- Li3NbSe4 (P-43m): DFT-PBE energy of formation -1.04 eV per atom
- U2B2C (R-3m): DFT-r2SCAN energy of formation -0.40 eV per atom
- CsCaBiCl6 (P312): r2SCAN+rVV10 energy of formation -2.02 eV per atom
- CsNaCdO2 (P2_1/c): DFT-r2SCAN energy of formation -1.28 eV per atom
- BaBeSi2O6 (P21/c): DFT-r2SCAN energy of formation -3.15 eV per atom
- TlYCdTe3 (R3m): r2SCAN+rVV10 energy of formation -0.98 eV per atom
- Na5Cr2Nb3O10 (P3m1): DFT-r2SCAN energy of formation -2.39 eV per atom
- Na3CrF6 (Fm-3m): r2SCAN+U energy of formation -2.99 eV per atom
- NO3Br (P2_12_12_1): r2SCAN+D4 energy of formation -0.10 eV per atom
- NaInGe2O6 (C2/c): DFT-r2SCAN energy of formation -1.91 eV per atom
- ScTi3H6 (R-3m): DFT-PBE energy of formation -0.47 eV per atom
- Pd2Cu4Sn (P4/nmm): DFT-r2SCAN energy of formation -0.15 eV per atom
- HfCo3B2 (P6/mmm): DFT-PBE energy of formation -0.58 eV per atom
- NaLi2Zn3P3 (R3m): r2SCAN+rVV10 energy of formation -0.51 eV per atom
- PbCrO4 (I4_1/amd): DFT-PBE energy of formation -1.70 eV per atom [experimental value: PbCrO4 (P21/c): formation enthalpy = -1.573 eV/atom (298 K)]
- FrAgAt2 (I4/mcm): r2SCAN+rVV10 energy of formation -0.83 eV per atom
- ReNF (Pnma): DFT-r2SCAN energy of formation -0.86 eV per atom
- W5Ge3 (I4/mcm): DFT-r2SCAN energy of formation 0.23 eV per atom
- ZnCo(SeO3)2 (C2): r2SCAN+U energy of formation -1.15 eV per atom
- CuHBr2F (Pnma): DFT-PBEsol energy of formation -0.72 eV per atom
- AlV2BO8 (I-4): DFT-r2SCAN energy of formation -2.66 eV per atom
- ErCu2In (Fm-3m): DFT-PBE energy of formation -0.33 eV per atom
- Cs2BeMn2Se4 (P4_2/mcm): r2SCAN+rVV10 energy of formation -1.18 eV per atom
- Rb3CuPb4 (Pmmn): r2SCAN+rVV10 energy of formation -0.22 eV per atom